When tetragonal RuCuAl3 (space group I4mm) is calculated with GGA-PBEsol, the density of states within about 0.4 eV of the Fermi level is 0.319 states/eV per atom. When the Va_Zr[0] defect in tetragonal ZrRuPdGa (space group I-4m2) (32-atom cell) is calculated with r2SCAN+rVV10, the density of states within about 0.4 eV of the Fermi level is 0.397 states/eV per atom. When the Fe_Ta defect (site 1 of 2) in 6R-TaS2 (space group R3m) (1 in 8) is calculated with TM, the density of states within about 0.4 eV of the Fermi level is 0.427 states/eV per atom. When tetragonal LaY2InO (space group P4/mmm) is calculated with r2SCAN+rVV10, the density of states within about 0.4 eV of the Fermi level is 0.646 states/eV per atom. When the Sb_Si defect (site 2 of 2) in trigonal Pd2Si (space group P31m) (1 in 9) is calculated with r2SCAN+SOC, the density of states within about 0.4 eV of the Fermi level is 0.183 states/eV per atom. We ran GGA-PBEsol on the Sn_Ti defect in trigonal Ba3ScTi2O9 (space group P-3m1) (1 in 4) and found that its density of states within about 0.4 eV of the Fermi level is 0.569 states/eV per atom, its spin polarisation near the Fermi level is -14.15 %, its net spin moment of the cell is 1.12 μB and its largest spin moment on one atom is 0.129 μB. We ran BEEF-vdW on the Va_Ni[0] defect (10-fold site) in monoclinic LaNi6Cu6 (space group C2/m) (26-atom cell) and found that its density of states within about 0.4 eV of the Fermi level is 0.785 states/eV per atom. When tetragonal TiNi2ZnAl4 (space group I4/mmm) is calculated with DFT-LDA, the density of states within about 0.4 eV of the Fermi level is 0.429 states/eV per atom. We ran r2SCAN+rVV10 on the Co_Sc[0] defect in monoclinic ScZrCoGe2 (space group C2/m) (30-atom cell) and found that its density of states within about 0.4 eV of the Fermi level is 0.568 states/eV per atom, its spin polarisation near the Fermi level is -3.69 %, its net spin moment of the cell is 6.147 μB and its largest spin moment on one atom is 1.901 μB. When monoclinic Nb9Pd25Au2 (space group Cm) (close pair) is calculated with HSE, the density of states within about 0.4 eV of the Fermi level is 0.384 states/eV per atom. We ran SCAN on cubic Ta4NiPt3Si4 (space group P-43m) and found that its density of states within about 0.4 eV of the Fermi level is 0.799 states/eV per atom. When monoclinic La3Pd4Zn4 (space group C2/m) is calculated with HSEsol, the density of states within about 0.4 eV of the Fermi level is 0.448 states/eV per atom. We ran GGA-PBEsol on monoclinic Pd3Au4Cu (space group C2/m) (remark: doubtful: the average over energy may be far from the value at the Fermi level itself, and can even change the other way) and found that its density of states within about 0.4 eV of the Fermi level is 0.550 states/eV per atom. When the B_N defect in tetragonal Ba2RhBiN (space group P4/mmm) (1 in 6) is calculated with SOGGA, the density of states within about 0.4 eV of the Fermi level is 0.545 states/eV per atom. We ran GGA-PBEsol on orthorhombic VCu7Ru (space group Imm2) and found that its density of states within about 0.4 eV of the Fermi level is 0.545 states/eV per atom and its energy of mixing from VRu8 and VCu8 in the I4/mmm structure is -7.808 meV/atom. We ran DFT-LDA on the Sb_Se defect (site 1 of 2) in hexagonal VSe2 (space group P63/mmc) (12.5% Sb) and found that its density of states within about 0.4 eV of the Fermi level is 0.677 states/eV per atom, its spin polarisation near the Fermi level is -3.75 %, its net spin moment of the cell is 2.192 μB and its largest spin moment on one atom is 0.688 μB. We ran r2SCAN+SOC on tetragonal Cs2NbCl4I2 (space group I4/mmm) and found that its density of states within about 0.4 eV of the Fermi level is 0.755 states/eV per atom. When tetragonal ordered Ba0.5Sr1.5Zn (space group P4mm) is calculated with HSEsol, the density of states within about 0.4 eV of the Fermi level is 0.761 states/eV per atom. We ran HISS on monoclinic Ta5Sb (space group P2/m) and found that its density of states within about 0.4 eV of the Fermi level is 0.460 states/eV per atom. When Zn substituting for Si in Fe2GaSi (space group P4/mmm) (1 in 8) is calculated with BEEF-vdW, the density of states within about 0.4 eV of the Fermi level is 0.895 states/eV per atom, the spin polarisation near the Fermi level is -25.94 % and the largest spin moment on one atom is 0.383 μB. We ran r²SCAN on the Fe_Ag defect in CuAl2-type AgIn2 (1 in 8) and found that its density of states within about 0.4 eV of the Fermi level is 0.403 states/eV per atom, its spin polarisation near the Fermi level is -9.85 %, its net spin moment of the cell is 2.751 μB and its largest spin moment on one atom is 2.917 μB. When MoReSn2S8 (space group P-6m2) is calculated with HSE06+D3(BJ), the density of states within about 0.4 eV of the Fermi level is 0.166 states/eV per atom. We ran HSE on tetragonal NbNi (space group P4/nmm) and found that its density of states within about 0.4 eV of the Fermi level is 0.511 states/eV per atom. When the Va_Te[0] defect in hexagonal Ti6PtTe2 (space group P-62m) (27-atom cell) is calculated with HSE, the density of states within about 0.4 eV of the Fermi level is 0.686 states/eV per atom. When the Ge_Si defect (site 4 of 7) in tetragonal Si6C (space group I-4m2) (8.33% Ge) is calculated with GGA-PBEsol, the density of states within about 0.4 eV of the Fermi level is 0.066 states/eV per atom. When the Bi_S defect (next to 3 Sn) in monoclinic VSn3S4Se4 (space group P2/m) (1 in 8) is calculated with r2SCAN+D3(BJ), the density of states within about 0.4 eV of the Fermi level is 0.216 states/eV per atom, the spin polarisation near the Fermi level is 47.70 %, the net spin moment of the cell is 3.074 μB and the largest spin moment on one atom is 1.675 μB. When Nb2V2C3 (space group C2/m) is calculated with r²SCAN, the density of states within about 0.4 eV of the Fermi level is 0.483 states/eV per atom. When triclinic PdAg2GaF6 (space group P-1) is calculated with OFR2 (remark: doubtful: the average over energy may be far from the value at the Fermi level itself, and can even change the other way), the density of states within about 0.4 eV of the Fermi level is 0.279 states/eV per atom. We ran HSE12s on NbCo3Al2 (space group P4/mmm) and found that its density of states within about 0.4 eV of the Fermi level is 0.357 states/eV per atom. When the Fe_Si defect in hexagonal Hf5Si3 (space group P63/mcm) (8.33% Fe) is calculated with r²SCAN, the density of states within about 0.4 eV of the Fermi level is 0.512 states/eV per atom, the spin polarisation near the Fermi level is -0.99 %, the net spin moment of the cell is 2.582 μB and the largest spin moment on one atom is 2.515 μB. When the Va_Zn[0] defect (8-fold site) in monoclinic Ca2AgZn5 (space group P21/m) (32-atom cell) is calculated with r2SCAN+SOC, the density of states within about 0.4 eV of the Fermi level is 0.455 states/eV per atom. When the Ni_Rh defect in C15 LuRh2 (1 in 16) is calculated with GGA-PBEsol, the density of states within about 0.4 eV of the Fermi level is 0.734 states/eV per atom.